{"compound": "low-density a-InGaZnO4 (ρ = 5.53 g/cm³)", "system": "Ga atom (bonded to 4 O; 3.83 Å from the defect) at an O vacancy (charge 0; the missing O was bonded to 1 Ga and 2 Zn; nearest metals Zn at 1.7 Å, Ga at 1.9 Å, Zn at 2.5 Å, Zn at 3.3 Å and Ga at 3.8 Å)", "method": "r2SCAN", "remark": "such values missed their lab check; a learned potential made the glass; it may ionize in a larger cell", "⁷¹Ga quadrupolar coupling constant C_Q [MHz]": -9.5, "quadrupolar asymmetry": 0.74}
{"compound": "Ga2O3 in the amorphous phase", "system": "Ga atom (bonded to 5 O; to 4 O without the defect; 1.83 Å from the defect) at an O vacancy (charge +2; the missing O was bonded to 3 Ga; nearest metals Ga at 1.8 Å, Ga at 2.2 Å, Ga at 2.4 Å, Ga at 2.4 Å and Ga at 3.2 Å)", "method": "HSE06 on r2SCAN geometries", "remark": "such values missed their lab check; a learned potential made the glass; includes a lasting rearrangement of the glass", "⁷¹Ga quadrupolar coupling constant C_Q [MHz]": -6.4}